DFT results

At the LDA level, a neutral Ga vacancy defect (next to 2 Ga, 5 Hf and 2 Zr) in ordered Hf₀.₅Zr₀.₅Ga (C2) (32-atom cell, chemical potentials of the pure elements) (remark: doubtful: it includes the strain energy of another functional's geometry) shows a formation energy of 3.50 eV.

According to vdW-DF3-opt1, O₃W (P4/nmm) has an elastic constant C44 of 58.67 GPa, a Poisson's ratio (Hill average) of 0.274, a longitudinal speed of sound in a polycrystal of 6.747 km/s, a transverse speed of sound in a polycrystal of 3.763 km/s and an elastic Debye temperature of 517.3 K. Measurements on O3W (phase not stated) find a Debye temperature of 380 K (1 to 55 K, calorimetric, heat capacity).